Computed values

MgGa2TeSe6 (C2/c) was studied in r2SCAN+rVV10, where its quadrupole coupling size (Ga) equals 20.6 MHz, its highest NQR line (Ga) equals 10.6 MHz, its field gradient Vzz (Te) equals 15.3 ×10²¹ V/m² and its field gradient's asymmetry (Te) equals 0.55.